Calculated properties

With r2SCAN+rVV10, we obtain for the YZr₂Ga (100) surface (#123) a surface formation energy of 1.64 J/m2.
Calculations on the (121) surface of ZnIn2SnP4 (I-4) with r2SCAN+rVV10 yield a surface formation energy of 1.03 J/m2.
With r2SCAN+rVV10, we obtain for the (010) surface of SrYCuTe3 (Cmcm) a surface formation energy of 0.55 J/m2.
With r2SCAN+rVV10, we obtain for the Cs₅P₂I₂ (401) surface (#64) (remark: perhaps lowered by a distortion) a surface formation energy of 0.26 J/m2.
Calculations on the CaY₂Se₄ (101̄) surface (#10) with r²SCAN yield a surface formation energy of 0.51 J/m2.
Calculations on the AsSe₂ (311̄) surface (#12) with r2SCAN+D4 yield a surface formation energy of 0.20 J/m2.
Calculations on the NaBrO₂ (011) surface (#14) with r²SCAN yield a surface formation energy of 0.02 J/m2.
With r²SCAN, we obtain for the La₃Mg₄Rh₄ (112) surface (#71) (remark: perhaps lowered by a distortion) a surface formation energy of 0.88 J/m2.
With r²SCAN, we obtain for the Ti₆ZnSb (221) surface (#200) a surface formation energy of 1.77 J/m2.
With r²SCAN, we obtain for the Zr₅Sn₃P (112̄0) surface (#193) a surface formation energy of 1.68 J/m2.
Calculations on the (0001) surface of Hf7N (R-3) with r²SCAN yield a surface formation energy of 1.92 J/m2.
With r2SCAN+rVV10, we obtain for the (001) surface of Nb2Te (P4/nmm) a surface formation energy of 0.26 J/m2.
Calculations on the Fe₆AlGe (011̄8) surface (#166) with r²SCAN yield a surface formation energy of 1.90 J/m2.
Calculations on the La₂ZnBi₄ (112) surface (#115) with r2SCAN+rVV10 yield a surface formation energy of 0.81 J/m2.
Calculations on the (110) surface of MnAl12 (Im-3) with r²SCAN yield a surface formation energy of 1.28 J/m2.
With r²SCAN, we obtain for the MgIn₂GeO₆ (112̄0) surface (#146) a surface formation energy of 1.47 J/m2.